Calculations on Cu at the Σ3 (111)[1-10] symmetric tilt grain boundary in fcc Al (substituting for Al 2.3 Å from the boundary plane, one solute atom per 0.83 nm²) with r²SCAN (remark: this method missed its lab check) yield an energy change on moving the solute from a substitutional site in bulk Al to the segregation site of 0.05 eV.